DFT results

We ran GGA-PBE on a (001) slab of tetragonal BaO₂ (I4/mmm, tetragonal) (10.4 Å film) and found that its surface energy is 0.22 J/m^2.
We ran GGA-PBE on a neutral oxygen monovacancy (V(O)) in rutile SnO₂ (24-atom cell, O-rich) and found that its energy of formation is 3.83 eV.